DFT results

| formula | space group | system | functional | volume per atom [Å^3/atom] |
|---|---|---|---|---|
| LiSeAsS | Cm, No. 8 | -1% biaxial strain in the (100) plane | PET-OMat-S (machine-learned potential) | 20.6 |